First-principles data

Task: estimate the r2SCAN meta-GGA result for Cu₂GeS₂Te₂Zn (space group No. 5).
Answer: volume 22.5 Å3/atom

Q: What does HSE06 hybrid DFT give for LuCrO₃ (lutetium chromite) (space group No. 62)?
A: The volume is 10.6 Å3/atom.

Q: What does HSEsol give for ordered AlSb₀.₂₅As₀.₇₅ (space group No. 215)?
A: The volume is 24.0 Å3/atom.

Task: estimate the r2SCAN meta-GGA result for B₂MnMo (space group No. 38).
Answer: volume 9.6 Å3/atom

Task: estimate the HSE06+D3 result for Ge₂Se₃ (space group No. 166).
Answer: volume 20.9 Å3/atom

Q: What does r2SCAN+rVV10 give for Ge₆InSe₈ (space group No. 148)?
A: The volume is 25.2 Å3/atom.

Q: What does r2SCAN meta-GGA give for Al₂B₆Fe₂₁ (space group No. 225)?
A: The volume is 10.5 Å3/atom.

Task: estimate the r2SCAN meta-GGA result for FeNi4 (space group Cmmm).
Answer: volume 10.8 Å3/atom